Simulation summary

- Re2NbS2Se4 (space group P3m1): r2SCAN+D3(BJ) volume 21 Å^3/atom
- Zr3Ba4O10 (space group I4/mmm), under an applied pressure of 8 GPa: hybrid DFT (HSE06) calculated band gap 4.8 eV
- Ti3V3Ir2 (space group R32): PBEsol+SOC DOS within ~0.2 eV of E_F 0.878 states/eV per atom
- ordered Mg3In0.5Al0.5 (space group P4/mmm): hybrid DFT (HSE06) calculated band gap 0.0 eV